According to optB88-vdW, rhombohedral K₂TeI₆ in R3̄ has an effective mass of electrons of 0.73 m_0.
According to HSE06 hybrid DFT, Na3NbO8 in I-42m has an effective mass of electrons of 2.32 m_0.
According to mBJ, gamma-Ge₃N₄ (-0.8% biaxial strain parallel to (110)) has an effective mass of electrons of 0.37 m_0.
At the rVV10 level, monoclinic GeF₄ in C2/c (+3% biaxial strain parallel to (010)) shows an effective mass of electrons of 0.73 m_0.
At the r2SCAN meta-GGA level, rhombohedral perovskite KNbO₃ shows an effective mass of electrons of 0.79 m_0.
At the AM05 level, monoclinic LiCu₇O₄ in C2/m shows an effective mass of electrons of 2.17 m_0.
According to HSE06 hybrid DFT, rhombohedral Y₂PdZnO₆ in R3̄ has an effective mass of electrons of 1.51 m_0.
At the GGA-PBEsol level, tetragonal SrMoS₄ in I4₁/amd (+1.5% biaxial strain parallel to (001)) shows an effective mass of electrons of 0.54 m_0.